DFT results

[HSE06 hybrid DFT] SiO2 on Si(001) (model 2), O atom (bonded to 2 Si at 1.61 to 1.62 Å with an angle of 144°; 2.0 Å into the amorphous SiO2 from the interface) in a stack (remark: one small model of the interface): ground-state intrinsic atomic orbital charge q_IAO of O = -0.92 e
[HSE06 ΔSCF on r2SCAN geometries] amorphous In-Ga-O with In:Ga = 2:1, O atom (neighbours Ga at 1.90 Å (which has 5 O), Ga at 1.91 Å (4 O), In at 2.25 Å (6 O), In at 2.43 Å (6 O); 3.97 Å from the defect) at an O vacancy (charge +2; the missing O was bonded to 1 In and 2 Ga; nearest metals Ga at 2.1 Å, In at 2.4 Å, Ga at 2.6 Å, In at 3.3 Å and In at 3.3 Å) (remark: not checked against measurements; a learned potential made the glass; without the cell's charged background, about 0.2 eV higher per unit of positive charge): O 1s core-level binding energy shift relative to the O average in the defect-free film = 0.52 eV
[r2SCAN+rVV10] free-standing 2H-MoTe2 monolayer with an adsorbed Os atom (remark: the same atoms are lower as another defect; not checked against measurements): binding energy of the free neutral atom to the sheet (positive if bound) = 2.88 eV
[TASK] Si vacancy close to the interface of a Si0.5Ge0.5 epilayer pseudomorphically strained to Si(001), 2.0 Å into the Si from interface 1, Si coordination 4 (remark: one site in one model; a nearby site is lower; a lower state of another sort isn't counted; the same calculation in HSE06 missed its lab check): effective correlation energy U (negative for negative-U behavior), charge state +1 = 0.08 eV, effective correlation energy U (negative for negative-U behavior), charge state 0 = 0.60 eV, effective correlation energy U (negative for negative-U behavior), charge state -1 = -0.10 eV
[RPBE//r2SCAN+rVV10] Br-substituted α-Al2O3(0001) (initially bare, 5.1 O replaced per nm², 2 Br per replaced O), reaction O(surface) + 2 HBr(g) → 2 Br(surface) + H2O(g), surface area of 1.37 nm² per cell (remark: not checked against measurements; a rebuilt layer, which a real surface needn't reach): mean energy change of the reaction on going from zero to this coverage = -0.53 eV, mean differential reaction energy over the coverage step from 2.9 per nm² to this coverage = 0.83 eV
[HSE06 hybrid DFT] tetragonal (P42/nmc) HfO2 with Al on 3.12% of the cation sites and Nb on 3.12% of the cation sites, stress-free, one quasi-random Hf30AlNbO64 cell (remark: not checked against measurements; the tetragonal cell is distorted, and is tetragonal only on average): min(a_pc, b_pc, c_pc) = 5.070 angstrom, pseudocubic lattice parameter b_pc, with a_pc ≤ b_pc ≤ c_pc = 5.099 angstrom, long-axis lattice parameter of the pseudocubic cell = 5.249 angstrom
[transition-state theory on r2SCAN+rVV10] bare (110) face of molybdenum, reaction [C5H4N]* + Mo(NtBu)2(NMe2)2 → NMe2* + [C5H4N]Mo(NtBu)2(NMe2)* (Mo(NtBu)2(NMe2)2 = bis(tert-butylimido)bis(dimethylamido)molybdenum) at a full inhibitor layer of pyridine (bound by pyridine → C5H4N* + ½ H2; 4.6 per nm²), less one molecule per cell,, 1.54 nm² slab cell, gas phase at 10 Pa (remark: not checked against measurements; from a constrained structure, not a true saddle; its electronic state is in doubt; the product can fall back, so it assumes a further step that takes 1 s; with estimated vibrations): log10 of the net rate per site in s⁻¹ at 150 °C, for this reaction in the absence of competing ones = -29.9, log10 of the net rate per site in s⁻¹ at 250 °C, for this reaction in the absence of competing ones = -27.9, log10 of the net rate per site in s⁻¹ at 350 °C, for this reaction in the absence of competing ones = -26.5
[HSE06 hybrid DFT] monoclinic HfO2 (P21/c), In on Hf's site next to a vacancy of O, charge 0, spin 1/2, on the O site with 3 Hf at a mean 2.08 Å, about C1 symmetry, nucleus: In with 5 O at 2.12 to 2.32 Å, part of the defect and with the most spin (remark: this charge is never the stable one; the isotropic part lacks core polarization): isotropic part of the ¹¹⁵In hyperfine interaction = 2938 MHz, b(¹¹⁵In) (A∥ = a + 2b) = 73.1 MHz
[ωB97M-V//r2SCAN+rVV10] H2O adsorbed on a-Si2N2O (1.7 NH2 nm⁻², 3.4 OH nm⁻², 3.4 NH nm⁻²), molecular adsorption, coverage 0.85 nm⁻² (remark: not checked against measurements; one small patch, and a learned potential made the glass; the surface is metastable, as it has a lower form): energy of adsorption, negative when adsorption is favorable = -0.80 eV
[harmonic transition-state theory on rev-vdW-DF2] decomposition of adsorbed CCCCC to adsorbed CCCC and adsorbed atomic carbon on the Ir(211) surface (remark: this method missed its lab check on barriers): log10 of the forward rate constant in s⁻¹ at 200 °C = -1.4, log10 of the forward rate constant in s⁻¹ at 300 °C = 1.1, log10 of the forward rate constant in s⁻¹ at 400 °C = 2.8, log10 of the reverse rate constant in s⁻¹ at 300 °C, per site at unit coverages = -2.4
[ωB97M-V//ωB97X-D3(BJ)] electron-attachment-induced fragmentation of gaseous Si(SiH3) into SiH3⁻ and a neutral silicon atom (remark: not checked against measurements): reaction threshold energy from thermochemistry at 0 K = 1.09 eV
[r2SCAN ΔSCF] amorphous InGaZnO4 (cooled at 270 K/ps), Ga atom (with a share of the trapped electrons; neighbours O at 1.84, 1.91 and 1.95 Å; nearest metal Ga at 2.46 Å; 3.04 Å from the defect) at interstitial H (charge -1; as a hydroxyl; nearest metals Zn at 2.6 Å, In at 2.6 Å, In at 2.7 Å, Ga at 3.0 Å and In at 3.4 Å) (remark: not checked against measurements; a learned potential made the glass; metals trap two of the electrons, and in HSE06 such forms are almost never as stable as charge +1; without the cell's charged background, about 0.2 eV higher per unit of positive charge): Ga 2p core-level binding energy shift relative to the Ga average in the defect-free film = -0.25 eV
[HSE06 hybrid DFT] CuAu-ordered GaAlAs2 (P-4m2), carbon at the gallium position, alloy with ordered site occupancies: nearest-neighbor C-As distance (charge state +1) = 2.10 angstrom, magnitude of the C displacement from its lattice site for defect charge +1 = 0.01 angstrom, nearest-neighbor C-As distance (charge state 0) = 2.13 angstrom, magnitude of the C displacement from its lattice site for defect charge 0 = 0.01 angstrom, nearest-neighbor C-As distance (charge state -1) = 2.01 angstrom, magnitude of the C displacement from its lattice site for defect charge -1 = 1.19 angstrom
[ωB97M-V//ωB97X-D3(BJ)] gas-phase ion-pair formation e⁻ + W(O)Me → WMe⁺ + O⁻ + e⁻ (remark: not checked against measurements): reaction threshold energy from thermochemistry at 0 K = 13.09 eV
[PBEsol on HSE06 geometries] diamond-cubic Ge (Fd-3m), vacancy of Ge next to interstitial O, at the measured lattice, charge -1, spin 1/2, about Cs symmetry, nucleus: Ge with 3 Ge at 2.46 to 2.55 Å, with the most spin (remark: probably depends on the cell's size; sensitive to the k-mesh): spin-up minus spin-down electron count in the atom's Voronoi cell = 0.122 electrons
[HSE06 + one-dimensional multiphonon theory] 4H-SiC, complex formed by chlorine at the carbon position and a carbon vacancy, hexagonal–hexagonal C site pair, spin magnetic moment per defect of 0 μB at charge +1 and 1 μB at charge 0 (remark: from an extrapolated curve; near or past the s-wave limit, so it only shows fast capture; such values missed their lab check badly, and real capture can be far faster): direct multiphonon electron capture cross-section at 300 K, charge state +1 = 1.1e-13 cm², direct multiphonon electron capture cross-section at 150 K, charge state +1 = 2.2e-13 cm², direct multiphonon electron capture cross-section at 450 K, charge state +1 = 8.1e-14 cm², C_n (300 K, direct multiphonon capture, defect charge q = +1 before capture) = 2.2e-06 cm³/s, thermal activation energy of σ_n near 300 K, electron capture at q = +1 = -0.02 eV
[r2SCAN+rVV10] free-standing (111) slab of nonpolar orthorhombic (Pbcn) Hf0.5Zr0.5O2 with 5 cation layers, Miller indices referred to a 4.9 × 5.7 × 5.2 Å cell, alternating Hf and Zr planes, under +3% biaxial strain, clean surfaces (remark: not checked against measurements; it may have no barrier to the lower form; only metastable): surface energy per unit area (mean of both faces, relative to the equally strained crystal) = 1.59 J/m^2, relative energy (unstrained monoclinic P21/c bulk taken as zero) = 702.4 meV per cation, energy relative to the most stable structure found for this film = 85 meV per cation, vacuum level offset ΔE_vac (positive polar face minus negative polar face) = -0.09 eV
[transition-state theory with Eckart tunneling on ωB97M-V//ωB97X-D3(BJ)] homogeneous gas-phase conversion of TiI4 to Ti(N(CH3)2)I3 by ligand exchange with Al(N(CH3)2)3 releasing Al(N(CH3)2)2I (remark: not checked against measurements; part of the path wasn't followed, so the barrier may be higher; overstated, as the saddle lies below the reactants): log10 of the high-pressure-limit rate constant (cm³ molecule⁻¹ s⁻¹) at 100 °C = -13.6, log10 of the high-pressure-limit rate constant (cm³ molecule⁻¹ s⁻¹) at 200 °C = -14.1, log10 of the high-pressure-limit rate constant (cm³ molecule⁻¹ s⁻¹) at 300 °C = -14.3, log10 of the high-pressure-limit rate constant (cm³ molecule⁻¹ s⁻¹) at 400 °C = -14.5
[ωB97M-V with measured sublimation enthalpies] reaction 1/2 [RhCl3]2(g) + 3 SiH2Cl2(g) → Rh(s) + 3 SiHCl3(g) + 3/2 H2(g) (remark: this method missed its lab check): ΔH_298K for the reaction = -5.12 eV
[HSE06-D3(BJ)//r2SCAN+rVV10] AlN(0001), with NH2 on three in four of the top Al atoms and NH3 on the rest, tricarbonyl(2,3-dimethylbutadiene)ruthenium adsorbed, 1.00 nm² cell (remark: not checked against measurements; the polar slab has an unscreened field): molecular adsorption energy (negative if bound) = -0.68 eV
[DFT (PBEsol)] 7 atomic planes of B1 TaN(111), N-terminated, between MnP-type NiSi(010) electrodes, bottom/middle/top, surface cell ratio 3:10:3, ε_max = 2.3%, in-plane rotation of close-packed rows between adjacent crystals 7° (lower interface), 7° (upper interface) (remark: the same calculation in r2SCAN missed its lab check; an idealized interface; a layer is distorted or partly rebuilt): W_adh of the upper NiSi on TaN = 1.80 J/m^2
[HSE06-D3(BJ)//r2SCAN+rVV10] α-cristobalite SiO2(101) with 4.9 Si-CH3 per nm², etch step (*O)3Si(CH3) + HF(g) → (*O)3SiF + CH4(g) (HF replacing CH3), surface area of 1.63 nm² per cell (remark: r2SCAN+rVV10 missed its lab check on barriers): forward activation barrier starting from the adsorbed reactant = 2.06 eV, transition-state energy relative to the separated reactants = 1.64 eV, backward barrier from the adsorbed product state = 3.24 eV
[DFT-LDA] anatase TiO2 with 1 Ba for Ti and 2 F for O in 8 formula units, lowest arrangement found, stress-free (remark: the same calculation in r2SCAN+rVV10 missed its lab check; the rutile cell is partly reconstructed; these methods wrongly put other TiO2 phases below rutile): energy difference ΔE relative to the rutile structure = -152.0 meV per formula unit
[HISS] Ga dangling bond back-bonded to three N atoms near the interface of Si3N4 on the polar faces of GaN, Si3N4/Ga-polar GaN(0001) interface 1, 0.6 Å away on the GaN side, E_F = E_V(GaN), relative to H2 molecules (remark: one site in one model; not checked against measurements): E_f from the H-passivated site, q = +1 = -1.80 eV, E_f from the H-passivated site, q = 0 = 1.20 eV, E_f from the H-passivated site, q = -1 = 4.86 eV